Computed values

W (Im-3m)
functional: DFT (LDA)
DOS within ~0.2 eV of EF: 0.466 states/eV per atom
average Fermi velocity: 8.495 10⁵ m/s

GdRh3B (Pm-3m)
functional: revPBE
DOS within ~0.2 eV of EF: 0.682 states/eV per atom
spin polarization P close to the Fermi level: 1.38 %
largest atomic spin magnetic moment: 7.038 μB

Cu3GaLiNi3 (Amm2)
functional: DFT-PBEsol
formation energy from the elements: -0.11 eV atom⁻¹

FeO4Ta (P2_1/c), +2.4% axial strain along [100] at fixed cross-section
functional: DFT-PBE
largest atomic spin magnetic moment: 3.858 μB
strain energy per atom: 4.783 meV per atom
stress along the uniaxial loading direction (positive for tension): 5.905 GPa
experimental value: unstrained FeO4Ta (P42/mnm): ordered moment 2.96 μB (for Fe, 77 K)

ordered Al0.5Ga0.5P (P-4m2)
functional: TPSS
cell volume per atom: 20.6 A^3/atom

TaW2Mo2 (Cm), +1.12% shear strain between [010] and [100]
functional: DFT-PBEsol
average nearest-neighbor distance: 2.717 Å
shortest bond length from Ta to its first coordination sphere: 2.737 Å
longest Ta bond length in the first coordination shell: 2.783 Å

ordered BaZr0.5Ti0.5O3 (P4mm)
functional: rSCAN
cell volume per atom: 13.9 A^3/atom

wurtzite AlP (P6_3mc), under an applied pressure of 1.5 GPa
functional: PBE+D3
cell volume per atom: 20.2 A^3/atom

CoFe (Pm-3m), in the FePd lattice
functional: DFT-PBE
largest atomic spin magnetic moment: 3.019 μB
experimental value: unstrained Fe0.5Co0.5 (alloy): ordered moment 2.9 μB (for Fe, neutron diffraction)

Al6PAs5 (Pm), -3% biaxial strain in the (001) plane
functional: rSCAN
calculated bandgap: 1.39 eV

CdN2Ti (R-3m)
functional: revPBE
calculated bandgap: 0.84 eV

Ge3Si2Sn (P3m1), uniaxial strain ∥ [1-100]: -0.5%
functional: DFT-PBEsol
cell volume per atom: 23.6 A^3/atom

Nb3Mo3C4 (P4mm), at 2.5 GPa
functional: DFT (r2SCAN)
ΔV/V0: -0.888 %

B2Mn (P6/mmm)
functional: DFT (r2SCAN)
DOS within ~0.4 eV of EF: 0.140 states/eV per atom
largest atomic spin magnetic moment: 2.806 μB
experimental value: ordered moment 2.6 μB (for Mn, 77 K)

hexagonal NiSe (P6_3/mmc)
functional: SCAN
DOS within ~0.2 eV of EF: 0.622 states/eV per atom
average Fermi velocity: 4.219 10⁵ m/s

B2NP (P3m1), +1% axial strain along [1-100] at fixed cross-section
functional: B3PW91
calculated bandgap: 1.65 eV

CuInO (Cmme)
functional: DFT (r2SCAN)
cell volume per atom: 17.8 A^3/atom

AlAs2Ga5P4 (P3m1), uniaxial strain ∥ [11-20]: -1.6%
functional: HSE06@PBE
calculated minimum direct band gap: 1.510 eV

AsLaMnO (P4/nmm), under an applied pressure of 4 GPa
functional: DFT (r2SCAN)
largest atomic spin magnetic moment: 3.567 μB
experimental value: AsLaMnO (ZrCuSiAs type, P4/nmm) at ambient pressure: ordered moment 3.34 μB (for Mn, G-type antiferromagnetic, approximate value)

Cr2FeSe4 (C2/m), -1.5% equibiaxial strain in (010)
functional: DFT-PBEsol
calculated bandgap: 0.00 eV

GeO4Ti (Pmn2_1), in the SnGeO4 lattice
functional: DFT-PBE
average nearest-neighbor distance: 1.934 Å
average nearest-neighbor distance at the 6-coordinate Ti site: 2.040 Å

In2AlAs2Sb (Imm2)
functional: PET-OMat-S (machine-learned potential)
lowest zone-center optical phonon frequency (negative if imaginary): 47.26 1/cm

CdZnS2 (R3m)
functional: PET-MAD-S 1.6 (machine-learned potential)
remark: without LO-TO splitting
highest optical phonon frequency at Γ: 329 1/cm

tetragonal F2Mg, uniaxial strain ∥ [100]: -3%
functional: WC
lowest zone-center optical phonon frequency (negative if imaginary): 67.22 1/cm

Ge7Si5 (P3)
functional: DFT (LDA)
remark: doubtful: it includes the strain energy of another functional's geometry
formation energy from the elements: 0.04 eV atom⁻¹

wurtzite InSb (P6_3mc), +1.6% axial strain along [1-100] at fixed cross-section
functional: DFT-PBE
strain energy per atom: 1.237 meV per atom
stress along the uniaxial loading direction (positive for tension): 1.013 GPa

Al6Sb5As (Pm), +3% uniaxial strain along [100], other dimensions held
functional: HSE06@PBE
calculated bandgap: 1.21 eV

GePd6Si2 (P-6)
functional: revPBE
remark: doubtful: it includes the strain energy of another functional's geometry
formation energy from the elements: -0.60 eV atom⁻¹

Cd3SeTe2 (Imm2), +1.2% shear deformation between [010] and [100]
functional: DFT (LDA)
direction-averaged hole mass mh (harmonic mean): 0.129 m_e
strain energy per atom: 0.119 meV per atom
shear stress τ: 0.102 GPa

CuNi (P-6m2), -3% equibiaxial strain in (0001)
functional: PET-OMat-S (machine-learned potential)
cell volume per atom: 10.8 A^3/atom

Cl5Hf2SiSr2 (Immm), +0.5% equibiaxial strain in (010)
functional: DFT-PBEsol
longest Si bond length in the first coordination shell: 2.539 Å
lattice strain perpendicular to the (010) planes: -0.336 %

AgO3Ta (Pm-3m), +4.5% (001) biaxial strain, out-of-plane dimension fixed
functional: DFT (LDA)
calculated bandgap: 1.40 eV